First-principles data

We ran r²SCAN on Cr replacing Nb in C40 niobium disilicide (P6422, No. 181) (16.7% Cr-doped) and found that its mean density of states in a window of roughly ±0.4 eV centred on E_F is 0.343 states/eV per atom.

We ran PBEsol on a WNb(111) slab (Fd-3m, No. 227) (thickness t = 7.4 Å) and found that its mean density of states in a window of roughly ±0.2 eV centred on E_F is 1.116 states/eV per atom.

When an ordered Ga0.6Al0.4P0.4Sb0.6(11-20) slab (R3m, No. 160) (thickness t = 8.3 Å) is calculated with PBEsol, the E_vac − E_CBM is 4.2 eV.

When a neutral Mn vacancy (site 1 of 3) in Mn3Fe6CoPt2 (Pmm2) (48-atom cell) is calculated with r²SCAN, the mean density of states in a window of roughly ±0.4 eV centred on E_F is 0.733 states/eV per atom, the spin polarization P close to the Fermi level is -47.67 %, the total spin moment m_s of the cell is 114.8 Bohr magnetons and the largest atomic spin magnetic moment is 3.464 Bohr magnetons.

We ran PBEsol on a Hg2U(11-20) slab (P6/mmm, No. 191) (thickness t = 10.1 Å) and found that its mean density of states in a window of roughly ±0.2 eV centred on E_F is 1.931 states/eV per atom, its spin polarization P close to the Fermi level is 56.33 % and its largest atomic spin magnetic moment is 2.622 Bohr magnetons.

We ran r2SCAN+rVV10 on a Cu2NiLa(001) slab (P-1, No. 2) (thickness t = 12.0 Å) and found that its specific surface energy is 1.5 J/m².

When the (010) surface of CsHgFCl2 (P21/m) (6.7 Å film) is calculated with PBEsol, the average nearest-neighbour interatomic distance is 2.411 Å, the height difference between the highest and lowest nuclei in the film is 4.914 Å and the minimum interatomic distance is 2.064 Å.

When a Sc6Si2C(111) slab (Fm-3m, No. 225) (thickness t = 20.0 Å) is calculated with PBEsol, the E_vac − E_F is 3.7 eV.

We ran vdW-DF2 on ordered Sr0.5Ca0.5PdP (Pmm2, No. 25) and found that its formation energy is -1.0 eV atom⁻¹.

When As replacing Se in a sheet of GeSSe (8.33% As-doped) is calculated with HSE06 (remark: doubtful), the E_vac − E_F is 4.4 eV.

When NiSi2 (Fm-3m) is calculated with PBEsol+DMFT, the max. long-lived d moment (PM state) is 0.055 Bohr magnetons and the instantaneous d-shell moment (maximum over sites) is 0.975 Bohr magnetons.

We ran HSE06+D3 on a sheet of ordered In0.5Al0.5Cl3 (C2, No. 5) (3L) and found that its ionization potential (IP) is 8.9 eV.

We ran HSE06 on a Ru4NbTi3(110) slab (P4/mmm, No. 123) (thickness t = 8.7 Å) and found that its mean density of states in a window of roughly ±0.2 eV centred on E_F is 0.467 states/eV per atom.

We ran r²SCAN on ZnFeHf4 (P4/mmm, No. 123) and found that its calculated E_gap is 0.0 eV.

When the (001) surface of Nb6Mo5Ru (Immm) (13.5 Å film) is calculated with HISS, the calculated E_gap is 0.0 eV.

When a neutral Sn-on-As antisite in SnAuAs (P1, No. 1) (36-atom supercell, elemental reference states) is calculated with HSE06 (remark: doubtful: it includes the strain energy of another functional's geometry), the ΔE_f is 0.6 eV.